monoclinic Lu<sub>4</sub>SO<sub>7</sub> [Cm, no. 8] was studied in PBEsol (remark: doubtful), where its hole effective mass (harmonic mean over directions) equals 2.356 m_e.
Within HSE06, Ba2CaPbSe4 [P2/m] (remark: doubtful) is found to have a hole effective mass (harmonic mean over directions) of 0.583 m_e.